DFT results

Calculations on NbW4Mo (C2/m) (-1.5% uniaxial strain along [010]) with WC yield a density of states within about 0.2 eV of the Fermi level of 0.410 states/eV per atom, an energy relative to the unstrained cell of 3.819 meV/atom and a uniaxial stress, positive in tension of -4.941 GPa.
Calculations on the lanthanum gold oxide La4Au2O (I4/mmm) with HSE12s yield a density of states within about 0.2 eV of the Fermi level of 0.731 states/eV per atom.
Calculations on the scandium indium nitride Sc4In2N (I4/mmm) with LDA (VWN) yield a density of states within about 0.2 eV of the Fermi level of 0.737 states/eV per atom.
With DFT (r2SCAN), we obtain for intermetallic PtIr2CuAl4 (P4mm) a density of states within about 0.2 eV of the Fermi level of 0.266 states/eV per atom.
With DFT (r2SCAN), we obtain for Cr3Si-type Nb3Si ((001) in-plane biaxial strain of +3%) a density of states within about 0.2 eV of the Fermi level of 1.177 states/eV per atom, an energy relative to the unstrained cell of 28.20 meV/atom and a mean in-plane stress, positive in tension of 9.132 GPa.
Calculations on the hafnium silicide HfSi (Cmcm) with DFT-PBEsol yield a density of states within about 0.2 eV of the Fermi level of 0.251 states/eV per atom.
With DFT-PBEsol, we obtain for ordered Ba0.75Sr0.25 (P-6m2) a density of states within about 0.2 eV of the Fermi level of 1.490 states/eV per atom, a Drude plasma energy (mean over directions) of 2.004 eV, a Drude plasma energy (in the basal plane) of 2.008 eV, a Drude plasma energy (along c) of 1.996 eV, a resistivity times mean free path, ρλ (mean over directions) of 31.06 10⁻¹⁶ Ω m² and a resistivity times mean free path, ρλ (in the basal plane) of 31.11 10⁻¹⁶ Ω m².
With DFT (r2SCAN), we obtain for intermetallic MgZrRuCu (P4mm) (remark: doubtful) a density of states within about 0.2 eV of the Fermi level of 0.630 states/eV per atom and a mean Fermi velocity of 3.488 10⁵ m/s.